First-principles data

formula, space group, system, functional, e²Qq/h (¹⁴N) [MHz], Voronoi spin population of the atom [electrons]
wurtzite AlN, P63mc, "Ca on Al's site next to Zr on Al's site, charge +1, spin 1/2, about C1 symmetry, nucleus: N with 3 Al at 1.90 to 1.94 Å and 1 Ca at 2.19 Å, with the most spin", r2SCAN on HSE06 geometries, 4.42, 0.681